{"compound": "CuPtCo", "space_group": "I4mm", "system": "(100) facet, 5.3 Å film", "method": "PBEsol", "average nearest-neighbour interatomic distance [Å]": 2.399, "slab thickness between the outermost nuclei [Å]": 3.812, "shortest interatomic distance [Å]": 2.175}
{"compound": "CrW3", "space_group": "Fm-3m", "system": "(110) facet, 8.7 Å film", "method": "r²SCAN", "average nearest-neighbour interatomic distance [Å]": 2.596, "slab thickness between the outermost nuclei [Å]": 6.555, "shortest interatomic distance [Å]": 2.546}
{"compound": "Zn2Y3Si4", "space_group": "C2/m", "system": "(010) facet, 8.1 Å film", "method": "r²SCAN", "average nearest-neighbour interatomic distance [Å]": 2.576, "slab thickness between the outermost nuclei [Å]": 6.588, "shortest interatomic distance [Å]": 2.339}
{"compound": "CrMoW2N4", "space_group": "P-6m2", "system": "(11-20) facet, 4.2 Å film", "method": "r²SCAN", "average nearest-neighbour interatomic distance [Å]": 2.031, "slab thickness between the outermost nuclei [Å]": 2.765, "shortest interatomic distance [Å]": 1.935}
{"compound": "scheelite-type VScO4", "space_group": "I41/a", "system": "(001) facet, 5.3 Å film", "method": "HSE06", "average nearest-neighbour interatomic distance [Å]": 1.759, "slab thickness between the outermost nuclei [Å]": 4.434, "shortest interatomic distance [Å]": 1.668}
{"compound": "CuAg2Au5", "space_group": "I4/mmm", "system": "(100) facet, 10.0 Å film", "method": "r²SCAN", "average nearest-neighbour interatomic distance [Å]": 2.791, "slab thickness between the outermost nuclei [Å]": 8.223, "shortest interatomic distance [Å]": 2.678}
{"compound": "In2Hf6N", "space_group": "P-3m1", "system": "(0001) facet, 15.3 Å film", "method": "r²SCAN", "average nearest-neighbour interatomic distance [Å]": 2.425, "slab thickness between the outermost nuclei [Å]": 13.08, "shortest interatomic distance [Å]": 2.203}
{"compound": "Cu3NiCo", "space_group": "I4mm", "system": "(110) facet, 7.0 Å film", "method": "r²SCAN", "average nearest-neighbour interatomic distance [Å]": 2.439, "slab thickness between the outermost nuclei [Å]": 5.289, "shortest interatomic distance [Å]": 2.378}
{"compound": "HfCu2P2", "space_group": "P-3m1", "system": "(10-11) facet, 8.6 Å film", "method": "r²SCAN", "average nearest-neighbour interatomic distance [Å]": 2.333, "slab thickness between the outermost nuclei [Å]": 8.493, "shortest interatomic distance [Å]": 2.249}
{"compound": "FeMn2B2", "space_group": "P4/mbm", "system": "(101) facet, 9.0 Å film", "method": "PBEsol", "average nearest-neighbour interatomic distance [Å]": 1.986, "slab thickness between the outermost nuclei [Å]": 8.408, "shortest interatomic distance [Å]": 1.780}
{"compound": "Ni5GaSe2", "space_group": "I4/mmm", "system": "sheet, 1 layer", "method": "r2SCAN+rVV10", "average nearest-neighbour interatomic distance [Å]": 2.354, "distance between the outermost atomic planes [Å]": 6.503, "lattice parameter a [Å]": 3.537}
{"compound": "SnAs", "system": "film, in (110) orientation,, about 12 Å thick, with Ge for the outermost Sn", "method": "PBEsol", "average nearest-neighbour interatomic distance [Å]": 2.685, "distance between the outermost atomic planes [Å]": 9.970, "minimum distance d_min from a substitution site to any atom in the rest of the slab [Å]": 2.583}
{"compound": "Sr2Mn3As2O2", "space_group": "I4/mmm", "system": "(100) surface, 5.8 Å film", "method": "PBEsol", "average nearest-neighbour interatomic distance [Å]": 2.265, "slab thickness between the outermost nuclei [Å]": 3.985, "shortest interatomic distance [Å]": 1.949}
{"compound": "Ni6Pt5Mn", "space_group": "Cmmm", "system": "(010) facet, 11.2 Å film", "method": "PBEsol", "average nearest-neighbour interatomic distance [Å]": 2.533, "slab thickness between the outermost nuclei [Å]": 9.392, "shortest interatomic distance [Å]": 2.477}
{"compound": "SnHfS3Se", "space_group": "Imm2", "system": "(110) facet, 15.6 Å film", "method": "HSE06", "average nearest-neighbour interatomic distance [Å]": 2.500, "slab thickness between the outermost nuclei [Å]": 14.09, "shortest interatomic distance [Å]": 2.399}
{"compound": "ordered Sn0.25Ge0.75", "space_group": "R-3", "system": "(11-20) facet, 10.3 Å film", "method": "r²SCAN", "average nearest-neighbour interatomic distance [Å]": 2.543, "slab thickness between the outermost nuclei [Å]": 9.606, "shortest interatomic distance [Å]": 2.465}